Computed values

Formula; Space group; Case; Theory; Remark; Result
monoclinic SbP5; P21/m, monoclinic; (001) surface plane, thickness t = 10.8 Å; PBEsol; -; surface energy per unit area 0.5 J m⁻²
tetragonal Ra2ZrO4; I4/mmm, tetragonal; -; r2SCAN+rVV10; -; theoretical energy band gap 3.5 eV
triclinic Ga5Al2N5P2; P1, triclinic; neutral Ga-on-Al antisite (3-fold site), 28-site supercell; HSEsol; -; "theoretical maximum gap around the Fermi energy 0.813 eV; theoretical HOMO-LUMO energy gap ΔE_HL 0.813 eV"
rhombohedral Ti3Nb2Al2C3; R-3m, rhombohedral; -; v2-sregTM; -; electronic density of states near the Fermi level (within about 0.4 eV) 0.354 states/eV per atom
WO3; P4/nmm; Ir substituting for W, 1 in 8; r2SCAN; -; "lattice parameter a 5.335 Å; unit-cell parameter c 3.915 Å; ⟨d_NN⟩ (dopant site, 6-fold coordination) 1.907 Å; relative variation of the volume per atom -0.615 %"
Al8P2As3Sb3; Cm; neutral As vacancy (site 2 of 3), 32-atom cell; vdW-DF2; doubtful; "net spin magnetization integrated over the cell 0.111 μ_B; largest atomic spin magnetic moment 0.014 μ_B"
tetragonal PdNiCu; I4mm, tetragonal; neutral Cu vacancy, 27-site supercell; r2SCAN; doubtful; net spin magnetization integrated over the cell 8.295 μ_B
orthorhombic Ba2Au3Ga4Ge; C222, orthorhombic; -; rev-vdW-DF2; -; electronic density of states near the Fermi level (within about 0.4 eV) 0.489 states/eV per atom
rhombohedral La2CoRhO6; R-3, rhombohedral; -; HISS; doubtful: the cells may be in different spin or electronic states, so their differences needn't come from the stated change; largest atomic spin magnetic moment 2.635 μ_B
ScPd5In2; I4/mmm; -; HSEsol; -; electronic density of states near the Fermi level (within about 0.4 eV) 0.248 states/eV per atom
CdSnZnO3; P21/m; Ga substituting for Zn, 1 in 4; MACE-MPA-0+D3(BJ) (machine-learned potential); -; substitution energy -0.9 eV
triclinic K2H2SSe; P-1, triclinic; -; r2SCAN; -; "threshold energy for strong absorption (10 per micrometer) 4.553 eV; reflectivity R(λ = 589 nm) 8.402 %; real refractive index (589 nm) 1.816; optical extinction coefficient at a wavelength of 589 nm 0.000; real refractive index (193 nm) 1.813; optical extinction coefficient at a wavelength of 193 nm 0.470"